Simulation summary

AM05 gives Zn6Hg2S6TeSe (Imm2, no. 44) (+1.6% equibiaxial strain in (001)) a computed smallest valence-to-conduction band gap at the same k-point of 0.863 eV.
HSE06+D3(BJ) gives C10H8Br2Cl2As2Pt (P-1, no. 2) (remark: doubtful: the k-points may have missed a band edge, or a crossing of bands) a hole conductivity effective mass (directional harmonic mean) of 2.479 m_e.
rev-vdW-DF2 predicts that ZrSn2Te6 (P-3m1, no. 164) has an elastic tensor component C44 of 8.27 GPa and a Hill-averaged Poisson ratio of 0.302.
BEEF-vdW gives Zr3CuAs (Cmcm, no. 63) a DOS within ~0.2 eV of EF of 0.882 states/eV per atom.
BEEF-vdW gives AuNiSn4 (I-4m2, no. 119) a DOS within ~0.2 eV of EF of 0.524 states/eV per atom.
HISS predicts that TiRhPtCu (Pmmm, no. 47) (remark: without LO-TO splitting) has a maximum zone-center phonon frequency (no LO-TO splitting) of 242 cm^-1.
GGA-PBEsol gives Zr4Co7Ge6 (Im-3m, no. 229) a unit-cell edge length a of 7.776 Å, a mass per unit volume of 8.570 g/cc and an average nearest-neighbor distance ⟨dNN⟩ of 2.488 Å.
MACE-MPA-0 (machine-learned potential) gives Na2NiO3 (C2/m) a Voigt–Reuss–Hill shear modulus of 43.82 GPa, a modulus of elasticity (Hill average) of 108.9 GPa, a Hill-averaged Poisson ratio of 0.242, a longitudinal sound speed in the polycrystalline material of 5.706 km/s, a speed of sound (shear waves, polycrystal) of 3.326 km/s and a θD^el of 499.0 K.